- PtIrNi2 (101) surface [P4/mmm]: r2SCAN meta-GGA γ_surf 2.36 J/m^2
- V2Ti3N6 [P21/m]: r2SCAN meta-GGA formation energy per atom -1.40 eV/atom
- Os2Zr (11-20) surface [P63/mmc]: r2SCAN meta-GGA vacuum work function 4.49 eV
- BaSr4Si2Se4 [P21/m]: r2SCAN meta-GGA shear modulus of elasticity 23 GPa, modulus of elasticity in tension 58 GPa
- Rb5LiPu6Cl36 [R3]: r2SCAN+U formation energy per atom -1.79 eV/atom
- kesterite-type ZnCu2SiTe4: HSE06 hybrid DFT theoretical smallest direct band-gap energy E_g,dir 1.48 eV [lab value: ZnCu2SiTe4 (tetragonal, I-42m): band gap 1.47 eV]
- Bi2TeS2 [R3m], S-site Cl: a hydrogen-like model (on r2SCAN+rVV10's band mass) (remark: a hydrogen-like estimate) HSE06 trap depth of the deepest defect level, relative to the nearest band edge 0.00 eV, chlorine donor binding energy below the conduction band edge with the HSE06 hybrid functional 0.00 eV
- Bi2Mg5Te2 (110) surface [I-42d]: r2SCAN+rVV10 γ_surf 0.53 J/m^2
- Mg3Cu4TeO8 [C2/m]: HSE06 hybrid DFT theoretical band gap 1.69 eV
- Zn3Cu16Zr5 (111) surface [P-43m]: r2SCAN meta-GGA γ_surf 1.65 J/m^2
- Nb2BaO6 [Pmma]: a search for surface states (r2SCAN) (remark: may differ on a face or cut of like energy; the crystal distorts in a learned potential) theoretical band gap of the surface at the semilocal level 2.38 eV
- BaNa2GeTe4 [I-42m]: PBEsol, with faces that a learned potential relaxed and DFT didn't formation energy of a 5 nm nanoparticle from MLIP-relaxed slabs (no DFT relaxation) -0.696 eV/atom
- Ta2Hf4KN9 (001) surface [C2/m]: r2SCAN meta-GGA (remark: may be polar) γ_surf 0.72 J/m^2
- Ru2Zr8N5 [P4/mmm]: r2SCAN meta-GGA cell volume per atom 14.2 Å^3/atom
- Hg2BaS3 [C2]: r2SCAN+rVV10 B_0 21 GPa
- NbTa5C6 (10-1) surface [C2/m]: r2SCAN meta-GGA vacuum work function 3.57 eV